Simulation summary

C10H8Cl2Cu2N2 [P-1, #2]; r2SCAN+rVV10; ΔH_f: -0.1 eV atom⁻¹
Al3Ni2CoHf3 [P-62m, #189]; r²SCAN; main component V_zz of the EFG tensor at Hf: 8.35 ×10²¹ V/m²; EFG asymmetry (Hf): 0.49; Hf quadrupolar coupling constant C_Q (absolute value): 680 MHz; highest zero-field quadrupole resonance frequency of the Hf nuclei: 142 MHz; main component V_zz of the EFG tensor at Co: 2.00 ×10²¹ V/m²; EFG asymmetry (Co): 0.00